Computed values

Calculations on t-phase Hf0.5Zr0.5O2 (P42/nmc) doped with 6.25% Y (cation-site basis) and 3.12% F (anion-site basis) (stress-free, Hf15Zr15Y2O62F2 SQS supercell, one configuration) with r²SCAN (remark: the same calculation in r2SCAN+rVV10 missed its lab check; the tetragonal cell has distorted in this method) yield an energy difference from the polar Pca2_1 phase, E − E(Pca2_1) of 49.9 meV per formula unit.
Calculations on the gas-phase dissociative ionization e⁻ + HfCpF2 → HfCpF + F⁺ + 2 e⁻ with B2GP-PLYP-D3(BJ)//ωB97X-D3(BJ) (remark: not checked against measurements) yield a thermochemical onset at 0 K of 24.16 eV.
Calculations on gaseous Nb(OEt) (name: ethoxoniobium) with ωB97M-V//ωB97X-D3(BJ) (remark: the triplet is spin-contaminated, so the true gap may differ much) yield a triplet–quintet electronic energy gap, E(triplet) − E(quintet) of 0.17 eV.
Calculations on a free-standing 1.93 nm thick (001) film of Al3Ti (I4/mmm) (D022 structure, 9 atomic layers, both faces Al-terminated, 300 K, current along [010]) with RPBE on rescaled r2SCAN geometries (remark: not checked against measurements) yield a ballistic-limit G/W of 8.92 G₀/nm, a G_ballistic/A of 0.354 ×10¹⁵ S/m², a ratio of ballistic conductance per cross-sectional area to that of the bulk of 0.661 and a ratio of electrical conductivity to that of the bulk for a common constant relaxation time of 0.521.
Calculations on an In atom (bonded to 5 O; 3.33 Å from the defect) at interstitial H (charge -1; as H on metal; nearest metals In at 1.7 Å, In at 3.0 Å, Ga at 3.2 Å, In at 3.3 Å and Zn at 3.6 Å) in low-density amorphous InGaZnO4 (4.75 g/cm³) with HSE06 on r2SCAN geometries (remark: such values missed their lab check, which had only other elements; a learned potential made the glass; usually not the lowest form at this charge) yield a C_Q(¹¹⁵In) of 237 MHz.
With r²SCAN, we obtain for interstitial F at the Σ7 (321)[-111] symmetric tilt grain boundary in CsCl-type RuAl (most stable interstitial site, solute coverage of 1 atom per 1.00 nm²) (remark: not checked against measurements) an E_seg relative to a bulk RuAl interstitial site (negative = bound) of -2.19 eV.
Calculations on the gas-phase ion-pair formation e⁻ + MoH2 → MoH⁺ + H⁻ + e⁻ with B2GP-PLYP-D3(BJ)//ωB97X-D3(BJ) (remark: not checked against measurements) yield a thermochemical onset at 0 K of 9.40 eV.
Calculations on a supported Ir_4 cluster on NH2- and NH-covered β-Si3N4(10-10) (4.5 and 4.5 per nm², respectively) (lowest-energy geometry found, no chemical reaction with the support) with HSE06+D3(BJ)//r2SCAN+rVV10 (remark: the same calculation in r2SCAN+rVV10 missed its lab check; may include a change of the surface itself; an atom lies within the surface; rests on an intact structure that is metastable against reacting with the surface) yield a mean adsorption energy per atom relative to free atoms (positive = exothermic) of 4.18 eV and an energy required to break up into separate 2- and 2-atom clusters on the surface of 3.85 eV.
Calculations on the reaction HfCl3* + F* + SiCl4(g) → HfCl4* + SiFCl3(g) at a top Hf atom (originally bonded to 6 F) on (100) HfF4 surface (1.52 nm² slab cell) with ωB97M-V//r2SCAN+rVV10 (remark: not checked against measurements; a state may be metastable) yield a reaction energy of ligand uptake of 0.31 eV.
With ωB97M-V//ωB97X-D3(BJ), we obtain for Cl⁻ formation from gaseous LaCl3(NH3) by electron-induced ion-pair dissociation, leaving LaCl2(NH3)⁺ (remark: not checked against measurements) a thermochemical onset at 0 K of 7.17 eV.
Calculations on the aqueous Ge–Sn cleavage intermediate of GeH2(OH)-SnH3 (cluster model for GeSn) with OH⁻ as the attacking species (3 further explicit waters, etchant at 1 mol/L, direct path with no adduct; at this point: with the bond broken and a new group on the center) with ωB97M-V/SMD//B3LYP-D4 yield a q_IAO(central Ge) of 1.17 e and an IAO partial charge of the leaving tin atom of -0.18 e.
With HSE06, we obtain for the N_O defect in amorphous Ga2O3 (O site initially coordinated by four Ga (1.86, 1.94, 2.05, 2.08 Å), Fermi level at the CBM, chemical potentials from ½N2 and ½O2) (remark: a learned potential made the glass; not checked against measurements, and a related check on crystals missed; one site in one model) a charged-state formation energy (q = +1) of 5.82 eV and a charged-state formation energy (q = -1) of 3.07 eV.